First-principles data

reaction Ru(EtCp)(dmpd)* → Ru(dmpd)* + (EtCp)* on Ru(10-15) precovered with 1.2 (EtCp) per nm², 1.69 nm² cell, dmpd: 2,4-dimethylpentadienyl
functional: harmonic transition-state theory on RPBE//rev-vdW-DF2
remark: the barrier may be far too high, as the path may not begin at the reactant's lowest pose; the saddle is mainly another motion than the bond's breaking; may be too fast, as any rise to the separated fragments isn't counted
lg(k_fwd/s⁻¹) at 200 °C: -6.8
lg(k_fwd/s⁻¹) at 300 °C: -3.6
lg(k_fwd/s⁻¹) at 400 °C: -1.4
log₁₀ of the reaction probability per gas-surface collision at 300 °C, without blocking by the layer: -15.2

decomposition of surface-bound MoOCl₄ to surface-bound MoOCl₃ and Cl on Mo(321) with 7.2 coadsorbed CO per nm², 1.11 nm² of surface per periodic cell
functional: harmonic transition-state theory on rev-vdW-DF2
remark: this method missed its lab check on clean surfaces' barriers; the layer rearranges into a higher form than its reference, and a lower one may exist; it may split as it lands; may be too fast, as any rise to the separated fragments isn't counted
lg(k_fwd/s⁻¹) at 200 °C: 9.3
lg(k_fwd/s⁻¹) at 300 °C: 9.9
lg(k_fwd/s⁻¹) at 400 °C: 10.4

reaction Ir(EtCp)* + H* → Ir* + EtCpH* on Ir(211), EtCpH: 1-ethylcyclopentadiene
functional: harmonic transition-state theory on rev-vdW-DF2
remark: this method missed its lab check on barriers; an adsorbate's ring lies on the surface, and has nearly left its metal; the saddle is only one stage's, and another may be higher; DFT didn't follow the whole path
log10(k_f/s⁻¹) at 200 °C, per site at unit coverages: -2.1
log10(k_f/s⁻¹) at 300 °C, per site at unit coverages: 0.6
log10(k_f/s⁻¹) at 400 °C, per site at unit coverages: 2.6

reaction Rh(EtCp)(CO)2* + O* → Rh(EtCp)(CO)* + CO2* on Rh(111) precovered with 7.6 O per nm², 1.57 nm² of surface per periodic cell
functional: harmonic transition-state theory on optB88-vdW//rev-vdW-DF2
remark: the same calculation in rev-vdW-DF2 missed its lab check on clean surfaces' barriers; the layer rearranges into a higher form than its reference, and a lower one may exist; the layer has a lower arrangement that the search missed; the search may have missed a lower arrangement of the layer; may be too fast, as any rise to the separated fragments isn't counted
log10(k_f/s⁻¹) at 200 °C, per site at unit coverages: 2.7
log10(k_f/s⁻¹) at 300 °C, per site at unit coverages: 4.4
log10(k_f/s⁻¹) at 400 °C, per site at unit coverages: 5.6